Computed values

formula	space group	case	functional	remark	result
gallium(III) nitride	-	O at an interstitial site, charge -1, spin 1/2, about Cs symmetry, nucleus: N with 4 Ga at 1.83 to 2.27 Å and 1 O at 2.10 Å, with the most spin	PBEsol on HSE06 geometries	this charge is never the stable one	a_iso(¹⁴N) 20.5 MHz; nitrogen-14 anisotropic hyperfine parameter (A∥ − a)/2 27.9 MHz; e²Qq/h (¹⁴N) 2.61 MHz; spin-up minus spin-down electron count in the atom's Voronoi cell 0.535 electrons
β-Si3N4	P63/m	O on N's site next to a vacancy of N, charge -1, spin 1/2, on the N site with 3 Si at a mean 1.73 Å and the N site with 3 Si at a mean 1.74 Å, about Cs symmetry, nucleus: N with 3 Si at 1.72 to 1.74 Å, 3.77 Å from the atom with the most spin, mean of 2 alike	HSE	-	a_iso(¹⁴N) 2.14 MHz; nitrogen-14 anisotropic hyperfine parameter (A∥ − a)/2 0.55 MHz; e²Qq/h (¹⁴N) -2.33 MHz; asymmetry parameter of the electric-field-gradient (EFG) tensor 0.12; spin-up minus spin-down electron count in the atom's Voronoi cell 0.016 electrons; site-projected net spin of s character (PAW sphere) 0.001 electrons
aluminium nitride	-	substitutional C impurity at the N site, charge +1, spin 1, about C1 symmetry, nucleus: N with 4 Al at 1.87 to 1.90 Å, 3.05 Å from the atom with the most spin	HSE	-	a_iso(¹⁴N) 2.08 MHz; nitrogen-14 anisotropic hyperfine parameter (A∥ − a)/2 1.72 MHz; e²Qq/h (¹⁴N) 0.36 MHz; asymmetry parameter of the electric-field-gradient (EFG) tensor 0.58; spin-up minus spin-down electron count in the atom's Voronoi cell 0.058 electrons; site-projected net spin of s character (PAW sphere) 0.002 electrons
disilicon dinitride oxide	Cmc21	complex of an O antisite on the N site and H at an interstitial site, charge -1, spin 1/2, about C1 symmetry, nucleus: N with 3 Si at 1.72 to 1.81 Å, 3.58 Å from the atom with the most spin	PBEsol on HSE06 geometries	this charge is never the stable one	a_iso(¹⁴N) 14.9 MHz; nitrogen-14 anisotropic hyperfine parameter (A∥ − a)/2 0.69 MHz; e²Qq/h (¹⁴N) -2.28 MHz; spin-up minus spin-down electron count in the atom's Voronoi cell 0.029 electrons